Simulation summary

formula & system & theory & remark & result \\
\hline
aqueous conversion of [Ba(C2H4O7P2)(H2O)6]²⁻ (distorted capped square antiprismatic, singlet, ligand bound by 3 phosphoryl O, protonated at alcohol O) to [Ba(C2H4O7P2)(H2O)5]²⁻ (dodecahedral, singlet, ligand bound by 3 phosphoryl O, protonated at alcohol O) & balanced by liquid water; ligand, in any protonation state: 1-hydroxyethane-1,1-diphosphonate & PBE0-D3(BJ)/SMD//B3LYP-D4 with no outer waters & not checked against measurements & standard ΔG at 25 °C 9.9 kJ mol⁻¹ \\
gaseous CoH(PF3)4 & - & PBE0-D3(BJ) & - & Co–P distance, centre to ligand 2.045 Å; Co–H distance, centre to ligand 1.476 Å; IAO charge on the central Co 0.05 e; Bader charge of the central Co atom -0.08 e \\
gaseous MgCp & name: (cyclopentadienyl)magnesium & B2GP-PLYP-D3(BJ)//ωB97X-D3(BJ) & not checked against measurements & vertical ionisation energy (VIE) 6.74 eV; adiabatic ionization potential 6.58 eV; EA (vertical) 0.67 eV; EA_adiab 0.93 eV; VDE of the anion 1.74 eV \\
H-terminated Si(100)-(2×1) (one H per dimer atom) & band of the Si-H stretch of SiH bonded to three Si (2 modes per cell) at the reacting site after the step Si-H* + Hf(NEtMe)4 → Si-Hf(NEtMe)3* + HNEtMe, 1.2 nm² cell & rev-vdW-DF2 & the product may have lower forms & mean harmonic wavenumber weighted by IR intensity 2057 cm^-1 \\